Simulation summary

Within r2SCAN meta-GGA, Ni3PtAg2Cu2Al8 in Fmm2 is found to have a density of states N(E) averaged over approximately EF ± 0.4 eV of 0.279 states/eV per atom and a mixing enthalpy with respect to Pmm2 Pt2AgCuAl4 and Pmm2 Ni2AgCuAl4 of -4.574 meV/atom. Within SOGGA, SrThCl6 in R-3 is found to have an orientationally averaged electronic relative permittivity εr,∞ of 2.971, a long-wavelength refractive index n∞ averaged over polarisation directions of 1.724 and a refractive index difference ne − no of 0.011. Within DFT (PBEsol), Ir3PtAl4 in P4/mmm is found to have a bulk elastic modulus of 232 GPa. MgZn3Bi2Sb2N8 in P1 was studied in r2SCAN meta-GGA (remark: doubtful), where its reciprocal of the direction-averaged inverse hole effective mass equals 0.954 m₀. A neutral O interstitial in Ra2LuSbO6 in Fm-3m (30-atom cell, from the pure elements) was studied in DFT (PBEsol), where its defect formation enthalpy ΔHf equals 3.94 eV. Within HSE06 hybrid DFT, indium on the palladium site (next to 4 Ca and 8 Pd) in CaTaPd6 in P4/mmm (1 in 24) (remark: doubtful) is found to have a density of states N(E) averaged over approximately EF ± 0.4 eV of 0.132 states/eV per atom. Within DFT (PBEsol), Hf5TaRu6 in Immm is found to have a density of states N(E) averaged over approximately EF ± 0.4 eV of 0.470 states/eV per atom. Within DFT-LDA, the (100) face of OsSbTe in P2_1/c (12.1 Å film) is found to have an electron affinity of 4.73 eV. Within r2SCAN meta-GGA, the (010) face of GdRu2B2 in Fddd (8.9 Å film) is found to have a WF of 4.06 eV. TaMnCoAl in F-43m was studied in DFT (PBEsol), where its shear modulus (VRH average) equals 131.2 GPa, its VRH-averaged elastic modulus E equals 330.3 GPa, its stiffness matrix element C11 equals 403.7 GPa, its stiffness matrix element C12 equals 140.8 GPa, its stiffness matrix element C44 equals 131.0 GPa and its ν (Hill average) equals 0.259. A sheet of Sb2S3 in P-1 (2 layers) was studied in r2SCAN+D3(BJ), where its avg. NN distance rNN equals 2.450 angstrom, its vertical distance between the top and bottom atoms equals 7.820 angstrom and its average interlayer spacing equals 5.138 angstrom. A neutral F vacancy in NaAlAsO4F in C2/c (32-atom cell) was studied in r2SCAN meta-GGA, where its calculated max. energy gap near EF equals 2.869 eV and its calculated highest occupied to lowest unoccupied eigenvalue gap equals 0.317 eV. A neutral native arsenic interstitial in Ta2Nb2As5P3 in Cm (36-atom cell) was studied in rev-vdW-DF2, where its calculated highest occupied to lowest unoccupied eigenvalue gap equals 0.000 eV. Within DFT (PBEsol), AgHg2GaS4 in I-42m is found to have a volume of 23.2 Å³ per atom. Within DFT (PBEsol), the (010) face of WAlO4 in Cmmm (10.0 Å film) is found to have an E_surf of 0.90 J/m². The (100) face of NbRh2Zn in I4/mmm (8.1 Å film) was studied in MVS, where its WF equals 4.44 eV. Within r2SCAN meta-GGA, magnesium on the vanadium site in vanadium monoselenide in Cmcm (1 in 16) is found to have a net spin magnetic moment per cell of 3 μB and a largest local spin magnetic moment μ_spin of 2.540 μB. Within r2SCAN meta-GGA, the (100) face of RuCo2Ni2 in C2/m (7.2 Å film) is found to have a total magnetic moment per atom of 1.22 μ_B/atom. Chlorine on the oxygen site in Y4O in Pm-3m (1 in 8) was studied in vdW-DF (remark: doubtful: it includes the strain energy of another functional's geometry), where its substitution energy E_sub equals 2.88 eV. The (101) face of BaRh2B2 in I4/mmm (3.7 Å film) was studied in rMS-RPBEl, where its WF equals 3.86 eV. The (110) face of Ba5Ga in P4/mmm (8.8 Å film) was studied in rVV10, where its WF equals 2.69 eV. Re3SnS4Te4 in R3m was studied in r2SCAN meta-GGA, where its a-axis lattice constant equals 7.083 angstrom and its cell length c equals 20.71 angstrom. Within GW (G0W0 from r2SCAN), cubic magnesium nitride is found to have a calculated max. energy gap near EF of 2.870 eV and a calculated highest occupied to lowest unoccupied eigenvalue gap of 2.870 eV. In the lab, it shows a band gap of 2.8 eV (anti-bixbyite). Within B1WC, cadmium on the mercury site in stannite Cu2HgSiTe4 (1 in 5) is found to have a calculated max. energy gap near EF of 1.142 eV and a calculated highest occupied to lowest unoccupied eigenvalue gap of 1.142 eV.